gas-phase dissociation StBu → tBu + S, parent molecule: tert-butanethiyl radical; PBE0-D3(BJ)//ωB97X-D3(BJ) (remark: not checked against measurements); bond dissociation energy (BDE) at 0 K 2.89 eV
gas-phase dissociation SiMe2(SiH3) → SiMe2 + SiH3; CCSD(T)//ωB97X-D3(BJ) (remark: not checked against measurements); bond dissociation energy (BDE) at 0 K 2.24 eV
gas-phase dissociation Si(NMe2)2(OEt) → Si(NMe2)(OEt) + NMe2; B2GP-PLYP-D3(BJ)//ωB97X-D3(BJ) (remark: not checked against measurements); bond dissociation energy (BDE) at 0 K 1.89 eV
gas-phase dissociation ZnEt(OH) → ZnEt + OH; B2GP-PLYP-D3(BJ)//ωB97X-D3(BJ) (remark: not checked against measurements); bond dissociation energy (BDE) at 0 K 4.30 eV
the gas-phase dissociation MoH2F → MoHF + H; ωB97M-V//ωB97X-D3(BJ) (remark: not checked against measurements); bond dissociation energy (BDE) at 0 K 2.59 eV
the gas-phase dissociation Mo(SiMe3)F5 → MoF5 + SiMe3; PBE0-D3(BJ)//ωB97X-D3(BJ) (remark: not checked against measurements; the neutral has a lower form); bond dissociation energy (BDE) at 0 K 1.40 eV
the gas-phase dissociation Hf(vinyl)Cl3 → Hf(vinyl)Cl2 + Cl; ωB97M-V//ωB97X-D3(BJ) (remark: not checked against measurements); bond dissociation energy (BDE) at 0 K 5.24 eV
gas-phase bond fission of TiBr2 yielding TiBr + Br; B2GP-PLYP-D3(BJ)//ωB97X-D3(BJ) (remark: not checked against measurements); bond dissociation energy (BDE) at 0 K 4.44 eV